## amorphous InGaZnO4 of low density (5.53 g/cm³), O atom (bonded to 1 In, 1 Ga and 1 Zn; 1.81 Å from the defect) at interstitial H (charge +1; as a hydroxyl; nearest metals In at 2.6 Å, In at 2.6 Å, Ga at 2.8 Å, Zn at 3.1 Å and In at 3.1 Å)
HSE06 on r2SCAN geometries results
remark: such values missed their lab check; a learned potential made the glass; includes a lasting rearrangement of the glass
¹⁷O quadrupolar coupling constant C_Q: -4.84 MHz